Calculated properties

When the Si_C substitutional defect near the nitrided SiO$_2$/4H-SiC(11$\bar{2}$0) interface (5.3 Å past interface 2 into 4H-SiC, position bonded to 4 silicon atoms) is calculated with TASK (remark: one site in one model; the same calculation in HSE06 missed its lab check), the transition level above valence band of 4H-SiC (+1/0) is 0.02 eV.